## Bi4Mg2Ba3 in C2/m
r2SCAN+rVV10 results
ħω_p: 1.29 eV
rms electron group velocity at EF: 4.23 ×10⁵ m/s
figure of merit ρ0λ: 132 ×10⁻¹⁶ Ω m²
plasma frequency along the direction where it is lowest: 0.37 eV
largest principal value of ωp: 1.73 eV
ρ × λ (best axis): 78.8 ×10⁻¹⁶ Ω m²

## thulium digermanate (Tm2Ge2O7) in P4_12_12
r2SCAN results
⟨V_Bader⟩(Tm): 12.1 Å³
⟨V_Bader⟩(Ge): 7.8 Å³
⟨V_Bader⟩(O): 14.1 Å³

## RhAlSr2O6 in Fm-3m
r2SCAN results
PDOS(EF) of strontium 4d orbitals per eV per atom of Sr: 0.045
PDOS(EF) of aluminum 3p orbitals per eV per atom of Al: 0.010
PDOS(EF) of rhodium 4d orbitals per eV per atom of Rh: 1.27
PDOS(EF) of oxygen 2p orbitals per eV per atom of O: 0.24

## SnNiTeO6 in P-31c
r2SCAN+U results
maximum spin moment within an atomic sphere: 1.76 Bohr magnetons
mean spin splitting ⟨ΔEs⟩ of the filled bands (topmost 1 eV): 0.016 eV
mean spin-splitting energy over the first 1 eV of the unoccupied bands: 0.009 eV
energy difference E_non-AM − EAM between the most stable non-altermagnetic and altermagnetic orders: 1.7 meV per magnetic atom